Simulation summary

Zr3NiCu2Al3 (P-62m), (10-10) surface, 5.6 Å film by HSE06 → work function 3.18 eV
YScInN3 (P2/m), neutral Y vacancy, 24-atom cell by r²SCAN → net spin moment of the cell 3 μB, largest spin moment on one atom 0.538 μB
Zr4AsN2S (P-6m2) by HSE06 → density of states within about 0.2 eV of the Fermi level 0.337 states/eV per atom
Cr8B3C (C2) by PET-OMat-S (machine-learned potential) → formation energy -0.29 eV per atom